Computed values

dissociation of adsorbed O<sub>2</sub> into 2 O adatoms on Ru(0001) with PF<sub>3</sub> preadsorbed at 2.9 nm⁻², 1.02 nm² cell
functional: harmonic transition-state theory on optB88-vdW//rev-vdW-DF2
remark: the same calculation in rev-vdW-DF2 missed its lab check on clean surfaces' barriers; the saddle is mainly another motion than the bond's breaking
log₁₀(k_−1/s⁻¹), reverse step, per site with θ = 1 for each reacting adsorbate, T = 300 °C: -21.3

elementary step H<sub>2</sub>O* → OH* + H* on F-covered Ir(211) with 14.6 preadsorbed F atoms per nm², 1.09 nm² cell
functional: harmonic transition-state theory on RPBE//rev-vdW-DF2
remark: the layer rearranges into a lower form than its reference; the layer rearranges into a higher form than its reference, and a lower one may exist; the layer has a lower arrangement that the search missed; the barrier may be too high, as the path starts above the reactants' lowest state
log₁₀(k_−1/s⁻¹), reverse step, per site with θ = 1 for each reacting adsorbate, T = 300 °C: 6.8

reaction Rh(acac)(cod)* + O* → Rh(CH3C(O)CHC(CH2)O)(cod)* + OH* on Rh(100), acac: acetylacetonate, cod: 1,5-cyclooctadiene
functional: harmonic transition-state theory on r2SCAN+rVV10//rev-vdW-DF2
remark: the same calculation in rev-vdW-DF2 missed its lab check on barriers; a bond is so stretched that an adsorbate may be little more than its pieces
log₁₀(k_−1/s⁻¹), reverse step, per site with θ = 1 for each reacting adsorbate, T = 300 °C: 1.6